Computed values

Calculations on CaPbZr2O6 (P4/mmm) with HSE06@PBE yield a calculated band-gap energy of 4.2 eV. Calculations on SnZn$_{2}$S$_{3}$ (No. 139) with DFT-PBE yield a calculated band-gap energy of 0.0 eV. With DFT (r2SCAN), we obtain for InAl$_{2}$Sb$_{3}$ (No. 1) (uniaxial strain ε = +3% along [001]) a calculated band-gap energy of 0.9 eV. Calculations on Al$_{2}$PSb (No. 160) (constrained to the Ga$_{2}$PSb lattice) with DFT-PBEsol yield a calculated band-gap energy of 0.4 eV. With RPBE, we obtain for SnZrSSe$_{3}$ (No. 156) (constrained to the SnGeSSe$_{3}$ lattice) a calculated band-gap energy of 0.2 eV. With RPBE, we obtain for MoPt4RuSi6 (Pm) (under +1.12% shear between [010] and [001]) a calculated band-gap energy of 0.0 eV. Experimentally, unstrained InP (cubic, F-43m) has a band gap of 1.34 eV (293 K). Calculations on InP (indium(III) phosphide) (+1% isotropic strain within the (001) plane) with GW (G0W0@LDA) yield a calculated band-gap energy of 1.2 eV. Calculations on SnGeO$_{4}$ (No. 150) with HSE06@PBE yield a calculated band-gap energy of 4.0 eV.